compound  space group  case  theory  energy difference ΔE with respect to the unstrained lattice [meV/atom]  direction-averaged in-plane stress σ_ip (positive for tension) [GPa]
Mn2NiIn3  P4/mmm, no. 123  (110)-plane biaxial strain: +2%  SevenNet-0 (machine-learned potential)  4.114  1.842